DFT results

AMSET without the carriers' screening of phonons (r2SCAN's bands fitted to HSE06's, with spin-orbit coupling) predicts that Cu2CdSiTe4 (I-4) (temperature: 600, bands: hse06, carriers: electrons, doping: 19) has a share of polar phonons in the pure crystal's scattering of electrons at 600 K of 84 %, a rate at which polar phonons scatter electrons in the pure crystal at 600 K of 38.8 per ps and a Seebeck coefficient with 10¹⁹ electrons per cm³ at 600 K by AMSET of -311 μV/K.
AMSET without the carriers' screening of phonons (r2SCAN's bands fitted to HSE06's, with spin-orbit coupling) gives monoclinic As2 Pd3 Se4 (C2/c, no. 15) (temperature: 600, bands: hse06, carriers: electrons, doping: 19) a share of polar phonons in the pure crystal's scattering of electrons at 600 K of 79 %, a rate at which polar phonons scatter electrons in the pure crystal at 600 K of 20.4 per ps and a Seebeck coefficient with 10¹⁹ electrons per cm³ at 600 K by AMSET of -425 μV/K.
AMSET without the carriers' screening of phonons (r2SCAN's bands fitted to HSE06's, with spin-orbit coupling) predicts that rhombohedral Ge4 Sn1 Te5 (R3m, no. 160) (temperature: 600, bands: hse06, carriers: electrons, doping: 19) has a share of polar phonons in the pure crystal's scattering of electrons at 600 K of 74 %, a rate at which polar phonons scatter electrons in the pure crystal at 600 K of 30.9 per ps, a conductivity with 10¹⁹ electrons per cm³ at 600 K by AMSET of 324 S/cm and a Seebeck coefficient with 10¹⁹ electrons per cm³ at 600 K by AMSET of -300 μV/K.
AMSET without the carriers' screening of phonons (r2SCAN's bands fitted to HSE06's, with spin-orbit coupling) predicts that tetragonal Al1 Au1 Te2 (I4̄2d, no. 122) (temperature: 600, bands: hse06, carriers: electrons, doping: 19) has a share of polar phonons in the pure crystal's scattering of electrons at 600 K of 94 %, a rate at which polar phonons scatter electrons in the pure crystal at 600 K of 43.4 per ps, a conductivity with 10¹⁹ electrons per cm³ at 600 K by AMSET of 376 S/cm and a Seebeck coefficient with 10¹⁹ electrons per cm³ at 600 K by AMSET of -124 μV/K.